At the r2SCAN meta-GGA level, an ultrathin sheet of Ge$_{2}$S$_{2}$TeSe (biaxial strain ε$_{∥}$ = +1.6%) (remark: doubtful) shows a work function Φ of 4.99 eV. According to PBE+rVV10L, an ultrathin sheet of CrSe$_{2}$ (chromium diselenide) has a work function Φ of 5.55 eV. At the DFT (PBEsol) level, an ultrathin sheet of Ta$_{2}$SiSe$_{2}$ (keeping the Ta$_{2}$SiS$_{2}$ lattice) shows a work function Φ of 4.70 eV. At the MS2 level, a two-dimensional (2D) nanosheet of WVS₂Se₂ (remark: doubtful) shows a work function Φ of 5.38 eV. According to HSE06 hybrid DFT, an ultrathin sheet of NaGaSSe (remark: doubtful: this k-mesh is coarse for a metal) has a work function Φ of 6.09 eV. At the r2SCAN meta-GGA level, an ultrathin sheet of ReSeTe (remark: doubtful) shows a work function Φ of 4.23 eV. According to DFT (PBEsol), a sheet of SnSeTe (+1.2% biaxial strain in its plane) (remark: doubtful) has a work function Φ of 5.08 eV. According to optB86b-vdW, a sheet of GeSb2Se4 (+1.2% biaxial strain in its plane) (remark: doubtful) has a work function Φ of 5.11 eV.